Cr2CN (R-3m, rhombohedral), spins ferromagnetic / LDA / magnetic moment 0.70 μB/atom
Fe7Pd (Cmmm, orthorhombic) / PBE / magnetic moment 2.14 μB/atom
BaSr2Ti3O9 (P4/mmm, tetragonal) / MACE-MPA-0 (machine-learned potential) / volume 12.5 Å³/atom
Ge3Si3N8 (Cc) / PBEsol (remark: doubtful: it includes the strain energy of another functional's geometry) / formation energy -0.70 eV/atom
Pb4GeSe3Te2 (Cm, monoclinic) / PBE / volume 31.3 Å³/atom
LaLu2SbO6 (R32, rhombohedral) / AM05 / electron effective mass 0.58 m_e
Hg2SSe (Cm), -1.2% biaxial strain in the (001) plane / PBEsol / volume 27.0 Å³/atom
W2SSe2Te (P3m1, trigonal), P3m1 order with 22% unlike pairs / rev-vdW-DF2 / volume 21.0 Å³/atom
MnCoV4O12 (C2, monoclinic) / PBE+U / largest spin moment on one atom 4.560 μB
TaVO4 (P2/m) / PET-OMat-S (machine-learned potential) (remark: not the ground state) / volume 11.5 Å³/atom
TiRuCN (R3m, rhombohedral) / PBE / calculated band gap 0.00 eV
InGaNAs (R3m, rhombohedral) / PBE / density 5.778 g/cm³ / mean distance to the nearest neighbour 2.156 Å / lattice constant a 3.809 Å / lattice constant c 18.76 Å / mean distance from the N site to its 4 nearest neighbours 2.207 Å
anatase TiO2, +1% biaxial strain in the (001) plane / GFN1-xTB (tight binding) / calculated smallest direct gap 1.751 eV [experiment: unstrained TiO2 (anatase, I41/amd): smallest direct gap 3.5 eV]
NbNBr (Pmn21, orthorhombic) / r2SCAN+D3(BJ) / volume 21.3 Å³/atom
LaAl2Pb2 (P-3m1, trigonal) / PBEsol / volume 27.6 Å³/atom
HfZrCl8 (P2, monoclinic) / PBE+D3(BJ) / volume 27.4 Å³/atom